{"formula": "Ti3Ir/GaP(001) interface", "xc": "r2SCAN", "interface energy [J/m2]": 0.00}
{"formula": "Re/InGaAs2(001) interface", "xc": "r2SCAN", "interface energy [J/m2]": 1.37}
{"formula": "YH2/4H-SiC(0001) interface", "xc": "r2SCAN", "interface energy [J/m2]": 1.47}
{"formula": "ZrGa2/O-terminated diamond(001) interface", "xc": "r2SCAN", "interface energy [J/m2]": -3.43}
{"formula": "PtSi/Si(001) interface, with Pd segregation", "xc": "r2SCAN", "interface energy [J/m2]": 0.59}
{"formula": "NiSi/Si(110) interface, with Ag segregation", "xc": "r2SCAN", "interface energy [J/m2]": 1.42}
{"formula": "BeCu on GaN(10-10)", "xc": "r2SCAN", "interface energy [J/m2]": 0.45}
{"formula": "CaGe/Si(001) interface", "xc": "r2SCAN", "interface energy [J/m2]": 0.21}
{"formula": "Gd3Si5 on Si(110)", "xc": "r2SCAN", "interface energy [J/m2]": 0.97}
{"formula": "TiOs/AlN(0001) interface", "xc": "r2SCAN", "interface energy [J/m2]": 3.23}
{"formula": "YPd3/6H-SiC(0001) interface", "xc": "r2SCAN", "interface energy [J/m2]": 1.34}
{"formula": "Pd5In3 on InP(001)", "xc": "r2SCAN", "interface energy [J/m2]": 0.75}